1. aqueous cleavage of the Si-Si bond of SiH3-SiH3 (a cluster model of silicon) by water (helped by HF), explicit solvation by 3 extra waters, 1 molar etchant, direct channel, not via an adduct: ωB97M-V/C-PCM//B3LYP-D4 (remark: this method missed its lab check) Gibbs free energy of activation ΔG‡ at 25 °C for the greatest climb from the reactants or any previously reached minimum 147.5 kJ mol⁻¹, log10 of the per-bond transition state theory rate in s⁻¹ at 25 °C in 1 M etchant -13.0